[PET-MAD-S 1.6 (machine-learned potential)] Ti2NbSi6 [C222, #21], neutral H interstitial, 36-atom cell, chemical potentials of the pure elements: formation energy = 0.41 eV
[optB88-vdW] SrAuF4 [I4/mcm], neutral Au-on-Sr antisite, 24-atom cell, from the pure elements (remark: doubtful: it includes the strain energy of another functional's geometry): formation energy = 10.27 eV
[PET-OMat-S (machine-learned potential)] ordered Ta0.5Nb0.5Co2 [P-6m2, #187], neutral Co antisite on the Nb site, 36-atom cell, chemical potentials of the pure elements: formation energy = 0.39 eV
[SevenNet-l3i5 (machine-learned potential)] BaLaAgS3 [C2/m, #12], neutral Ba antisite on the La site, 36-atom cell, chemical potentials of the pure elements: formation energy = 1.49 eV
[optB88-vdW] ordered GaTe0.375Se0.625 [Cm, #8], neutral Cu interstitial, 32-atom cell, chemical potentials of the pure elements (remark: doubtful: it includes the strain energy of another functional's geometry): formation energy = 1.62 eV
[PET-MAD-S 1.6 (machine-learned potential)] BaZn2Al [R3m, #160], neutral Al antisite on the Zn site (site 1 of 2), 32-atom cell, chemical potentials of the pure elements: formation energy = 0.00 eV
[r2SCAN+SOC] SnSTe [C2, #5], neutral Sn antisite on the Te site (site 2 of 2), 24-atom cell, chemical potentials of the pure elements (remark: doubtful: it includes the strain energy of another functional's geometry): formation energy = 0.18 eV
[GGA-PBEsol] Mg2Pd5Au5 [C2/m], neutral Au vacancy (next to 3 Au, 2 Mg and 7 Pd), 36-atom cell, from the pure elements: formation energy = 1.60 eV
[BLYP] Na3As-type sodium phosphide, neutral vacancy on the P sublattice, supercell of 24 atoms, under phosphorus-rich conditions: formation energy = 3.23 eV
[HSE] YbCu4In [F-43m, #216], neutral vacancy on the Yb sublattice, 24-atom cell, chemical potentials of the pure elements (remark: doubtful: it includes the strain energy of another functional's geometry): formation energy = 1.91 eV
[PET-OMat-S (machine-learned potential)] GaAl3As4 [P3m1], neutral Al vacancy (site 1 of 6), 64-atom cell, from the pure elements: formation energy = 3.59 eV
[HSE] RaCoO6At [P312, #149], neutral vacancy on the O sublattice, 27-atom cell, chemical potentials of the pure elements (remark: doubtful: it includes the strain energy of another functional's geometry): formation energy = 1.32 eV
[r²SCAN] Ru4Rh5 [I4/mmm, #139], neutral vacancy on the Rh sublattice (next to 6 Rh and 6 Ru), supercell of 27 atoms, under rhodium-rich conditions: formation energy = 2.54 eV
[MACE-MPA-0 (machine-learned potential)] TiFePd4 [Cmmm, #65], neutral Pd antisite on the Fe site, 36-atom cell, chemical potentials of the pure elements: formation energy = -0.66 eV
[optPBE-vdW] Si2Se, neutral vacancy on the Si sublattice (next to 4 Si) in a sheet, supercell of 24 atoms, under selenium-rich conditions (remark: doubtful: it includes the strain energy of another functional's geometry): formation energy = 1.74 eV
[r2SCAN+D3(BJ)-ATM] GaAl7N8 [Amm2], neutral Al vacancy (site 3 of 5), 48-atom cell, from the pure elements: formation energy = 8.66 eV
[SevenNet-l3i5 (machine-learned potential)] Si5Ge7N16 [P1], neutral N vacancy (site 14 of 16), 28-atom cell, from the pure elements: formation energy = 2.80 eV
[SCAN+rVV10] SrB2MnO6 [R-3, #148], neutral vacancy on the Sr sublattice, 40-atom cell, chemical potentials of the pure elements (remark: doubtful: it includes the strain energy of another functional's geometry): formation energy = 11.53 eV
[r²SCAN] Zr4Nb2C3N3 [C2/m, #12], neutral vacancy on the Nb sublattice, 36-atom cell, chemical potentials of the pure elements: formation energy = 3.84 eV
[HSE] MnGa2S2Se2 [P1, #1], neutral interstitial S, 35-atom cell, chemical potentials of the pure elements: formation energy = 1.56 eV
[r²SCAN] Cd5B3O9F [Cm], neutral Cd vacancy (next to 6 O), 36-atom cell, from the pure elements (remark: doubtful: it includes the strain energy of another functional's geometry): formation energy = 5.18 eV
[HSE] WRuCu2Al6 [Amm2, #38], neutral Ru antisite on the Al site (site 3 of 6), 30-atom cell, chemical potentials of the pure elements (remark: doubtful: it includes the strain energy of another functional's geometry): formation energy = -0.92 eV
[r²SCAN] CaPdCuGa [R3m], neutral Pd-on-Ca antisite, 32-atom cell, from the pure elements: formation energy = 2.14 eV
[r²SCAN] Y2Pd5Si2 [P4/mmm, #123], neutral vacancy on the Y sublattice (12-fold site), 36-atom cell, chemical potentials of the pure elements (remark: doubtful): formation energy = 4.36 eV
[GGA-PBEsol] LaPbSbO6 [P312], neutral O vacancy, 27-atom cell, from the pure elements: formation energy = 2.50 eV
[HSE] Y3Sc2AlN6 [C2/m, #12], neutral Sc antisite on the Y site (site 2 of 2), 36-atom cell, chemical potentials of the pure elements (remark: doubtful: it includes the strain energy of another functional's geometry): formation energy = -0.56 eV
[r²SCAN] Ti3Te5 [P-1, #2], neutral vacancy on the Te sublattice (site 3 of 5), supercell of 32 atoms, under tellurium-rich conditions: formation energy = 2.89 eV
[r2SCAN+SOC] La5Pt2Sn [Fmmm, #69], neutral vacancy on the La sublattice (site 1 of 3), 32-atom cell, chemical potentials of the pure elements (remark: doubtful: it includes the strain energy of another functional's geometry): formation energy = 1.11 eV
[GGA-PBEsol] YPt2Cu [P4/mmm, #123], neutral vacancy on the Cu sublattice, 32-atom cell, chemical potentials of the pure elements (remark: doubtful): formation energy = 0.88 eV
[DFT-LDA] CdSn2I6 [C2/m, #12], neutral interstitial I, 27-atom cell, chemical potentials of the pure elements (remark: doubtful: it includes the strain energy of another functional's geometry): formation energy = 0.00 eV
[PET-OMAD-S (machine-learned potential)] RhAg2In [P4/mmm, #123], neutral vacancy on the Rh sublattice, 32-atom cell, chemical potentials of the pure elements: formation energy = 0.92 eV
[PET-OMat-S (machine-learned potential)] Zr3Co2Cu3 [P31m, #157], neutral vacancy on the Zr sublattice, 24-atom cell, chemical potentials of the pure elements: formation energy = 3.35 eV